Calculated properties

DFT (r2SCAN) predicts that an O atom (bonded to 3 Ga at 1.83 to 1.89 Å) in amorphous Ga-Zn oxide (Ga:Zn = 2:1) (defect-free, quenched sample 6) (remark: such values missed their lab check; a learned potential made the glass) has a ¹⁷O quadrupole coupling constant (C_Q) of 4.73 MHz and an asymmetry parameter η of the electric field gradient tensor of 0.21.
LAK on r2SCAN geometries gives an O atom (bonded to 2 In and 1 Ga; 2.68 Å from the defect) at an O vacancy holding two H (charge 0; as two H on metals; the missing O was bonded to 2 In and 2 Ga; nearest metals Ga at 2.0 Å, Ga at 2.0 Å, In at 2.6 Å, In at 2.6 Å and Ga at 3.5 Å) in amorphous InGaO_x (In/Ga = 2/1) (remark: such values missed their lab check; a learned potential made the glass) a ¹⁷O quadrupole coupling constant (C_Q) of 4.99 MHz.